First-principles data

## P at the Σ13 (320)[001] symmetric tilt grain boundary in fcc Cu, solute in its most stable interstitial site, area per solute 0.69 nm²
r²SCAN results
remark: this method missed its lab check
segregation energy from a substitutional site in bulk Cu (negative if bound): -0.55 eV

## bare Ir(111), ordered monolayer of the carboxylic acid C12H24O2 (R-COOH → RCOO* + ½ H2, R = undecyl), 5.24 molecules per nm², 1 per cell
BEEF-vdW on rev-vdW-DF2 geometries results
remark: not checked against measurements; a thicker slab probably binds a little more strongly
reaction energy per molecule (from the uncoated surface and the gas, negative if favourable): -1.17 eV

## reaction Cu(P(CH3)3)(acac)* → Cu(CH3C(O)CHC(CH2)O)(P(CH3)3)* + H* on Al-terminated θ-CuAl2(001) precovered with 16.4 H per nm², 1.83 nm² cell, acac: acetylacetonate
r2SCAN+rVV10//rev-vdW-DF2 results
remark: the same calculation in rev-vdW-DF2 missed its lab check on clean surfaces' barriers; the surface itself rearranges; the layer rearranges into a higher form than its reference, and a lower one may exist; may include a further rebuilding of the surface; a lower path, on which other bonds change too, may exist; the clean surface was searched harder than the layer
energy of the transition state less that on the clean surface, both relative to the gas: 1.41 eV

## amorphous In-Ga-Zn oxide (In:Ga:Zn = 2:2:1), O atom (neighbours Ga at 1.89 Å (which has 4 O), In at 2.13 Å (5 O), In at 2.27 Å (5 O), In at 2.32 Å (5 O)), defect-free, quenched sample 7, 1 eV broadening, energy scale calibrated to ZnO's measured peak
r2SCAN with a full core hole results
remark: not checked against measurements; a learned potential made the glass
peak cross-section of the O K-edge absorption (1st of 3 peaks): 1.26 Mb
peak cross-section of the O K-edge absorption (2nd of 3 peaks): 0.68 Mb
peak cross-section of the O K-edge absorption (3rd of 3 peaks): 0.67 Mb

## rutile GeO2 (P42/mnm) with a 4.17% Nb fraction on the Ge sublattice (1.5×10²¹ cm⁻³), regularly spaced neutral dopants, constrained to the pristine r2SCAN cell, no SO coupling
LAK on r2SCAN geometries results
remark: not checked against measurements
mean energy of the minority-spin Nb d level in the conduction band (above the valence band edge): 4.69 eV
bottom of the minority-spin Nb d level in the conduction band (above the valence band edge): 4.42 eV
top of the minority-spin Nb d level in the conduction band (above the valence band edge): 4.95 eV
filling of the minority-spin Nb d level in the conduction band: 0.0 %
share on Nb of the minority-spin Nb d level in the conduction band: 68 %

## short-circuited Ru/wz-AlN/Ru heterostructure with all layers (0001)-oriented, 8 cation planes thick, hcp Ru strained to fit the film, abrupt single-domain model, with 1 N added for each outermost cation at its top interface
RPBE on r2SCAN+rVV10 geometries results
remark: not checked against measurements; such voltages were far off in lab checks, mostly with the wrong sign
built-in voltage (top electron barrier minus bottom, at zero displacement field): 0.08 V

## Ru(0001)-(1×1)-H with H in all fcc hollows, surface Ru atom (bonded to 2 H and 9 Ru, and to 2 C of the adsorbate; 0.2 Å above the adsorbate-free surface's top heavy atom) beside intact adsorbed C2H2, θ = 0.99 nm⁻²
r2SCAN on r2SCAN+rVV10 geometries results
remark: at best metastable, as a reacted form is lower; a bond of the surface opens
Bader charge of Ru (ground state): 0.24 e
Bader charge of Ru (with the core hole, counting its charge): -0.08 e

## the reaction Al(N(CH3)2)2* + NiCl2* → Al(N(CH3)2)2Cl* + NiCl* on Al-terminated NiAl(100)
rev-vdW-DF2 results
remark: this method puts whole depositions too far uphill
reaction energy (each species adsorbed separately): -0.32 eV

## reactant complex of the gas-phase ligand exchange BCl3 + Si(CH3)3(N(CH3)2) → BCl2N(CH3)2 + SiCl(CH3)3, spin multiplicity 1
PBE0-D3(BJ)//ωB97X-D3(BJ) results
remark: not checked against measurements
enthalpy at 298 K relative to the separated reactants: -107.0 kJ/mol

## Si2N2O (space group Cmc21), interstitial As, in the lowest form on its migration path
r²SCAN results
remark: a rival form or path lies close; not checked against measurements
relaxation volume (charge +1, Fermi level at the valence band top): 7.7 Å³
relaxation volume (charge +1, Fermi level at the conduction band bottom): 18.4 Å³

## dissociation of adsorbed CH3CH2I into adsorbed CH3CHI and H on F-precovered Mo(110) (10.7 F atoms per nm²), lateral cell area: 1.12 nm²
RPBE//rev-vdW-DF2 results
remark: the layer has a lower arrangement that the search missed; the layer rearranges into a higher form than its reference, and a lower one may exist; the clean surface's value is doubtful
energy of the transition state less that on the clean surface, both relative to the gas: 1.42 eV

## the reaction MoCp2* + H* → Mo(Cp)* + CpH* on Si-terminated Mo3Si(110)
harmonic transition-state theory on optB88-vdW//rev-vdW-DF2 results
remark: the same calculation in rev-vdW-DF2 missed its lab check on barriers; an adsorbate's ring lies on the surface, and has nearly left its metal; the saddle is only one stage's, and another may be higher; DFT didn't follow the whole path
log10 of the forward rate constant in s⁻¹ (200 °C, per site at unit coverages): 7.6
log10 of the forward rate constant in s⁻¹ (300 °C, per site at unit coverages): 8.7
log10 of the forward rate constant in s⁻¹ (400 °C, per site at unit coverages): 9.4

## nitrogen substituting for oxygen near the interface of amorphous Al2O3 on amorphous InGaZnO4, z = 1.4 Å into a-Al2O3 (z = 0 at interface 2), bonding neighbors: 3 Al
HSE results
remark: one site in one model
net spin moment (charge state +2): 1 μB
length of the N atom's shortest bond, to O (charge state +2): 1.390 Å
intrinsic atomic orbital (IAO) charge of the N atom (charge state +2): -0.41 e
largest Hirshfeld spin of one atom, on N (charge state +2): 0.56 μB

## single F adatom on a free-standing WSe2 (2H) monolayer at 2% biaxial compression
HSE results
remark: not checked against measurements
binding energy of the free neutral atom to the sheet (positive if bound): 1.16 eV

## PtAl (space group P213), free-standing 0.73 nm thick (100) film, 6 atomic layers, both faces Al/Pt-terminated and cut 0.92 Å above the next Al/Pt layer, with 4.2 F atoms/nm² adsorbed in an ordered layer on the top face
r²SCAN results
remark: this method missed its lab check on elements' work functions
work function (mean of the top and bottom faces): 5.60 eV

## the aqueous cleavage of the Zn-Te bond of Zn(OH)(H2O)2-TeH (a cluster model of ZnTe) by H3PO4, 3 further explicit waters, etchant at 1 mol/L, a path on which the metal first binds the new group
PBE0-D3(BJ)/SMD//B3LYP-D4 results
remark: this method missed its lab check; the change with temperature is unreliable; the metal has fewer neighbors than in many solids, so may react far more easily than its film; the metal may hold too few waters; ωB97M-V's barriers on metals are below measured ones
log10 of the Eyring rate per bond in s⁻¹ (80 °C, 1 mol/L of etchant): 5.9
log10 of the Eyring rate per bond in s⁻¹ (160 °C, 1 mol/L of etchant): 7.1